La₂InGaO₆ (space group #14) | HSE | mean nearest-neighbour (NN) distance of indium for a coordination number of 6 2.158 Å | mean nearest-neighbour (NN) distance of gallium for a coordination number of 6 2.006 Å
LaTlInBiSe₄ (space group #10) | r²SCAN | mean nearest-neighbour (NN) distance of indium for a coordination number of 6 3.297 Å | mean nearest-neighbour (NN) distance of thallium for a coordination number of 6 3.331 Å
K₂Zn₂ScInCl₁₂ (space group #5) | HSE | mean nearest-neighbour (NN) distance of indium for a coordination number of 6 2.527 Å | mean nearest-neighbour (NN) distance of scandium for a coordination number of 6 2.497 Å
Ir4AlIn2Sn3 (space group P2/m) | r²SCAN | mean nearest-neighbour (NN) distance of indium for a coordination number of 6 2.849 Å | mean nearest-neighbour (NN) distance of aluminum for a coordination number of 6 2.628 Å
W4AlIn3O16 (space group P-1) | r²SCAN | mean nearest-neighbour (NN) distance of indium for a coordination number of 6 2.163 Å
Hf₈InGaC₄Te₂ (space group #44) | r²SCAN | mean nearest-neighbour (NN) distance of indium for a coordination number of 6 3.059 Å
In2Sb2Ga2Te9 (space group C2/m) | rev-vdW-DF2 | mean nearest-neighbour (NN) distance of indium for a coordination number of 6 3.088 Å
W₄Al₃InO₁₆ (space group #2) | r²SCAN | mean nearest-neighbour (NN) distance of indium for a coordination number of 6 2.122 Å